Ta3NaO8 (Ibam) by r2SCAN -> ΔE(VB1–VB2) 0.18 eV
FrCl5 (C2/m) by r2SCAN+rVV10 -> ΔE(VB1–VB2) 0.04 eV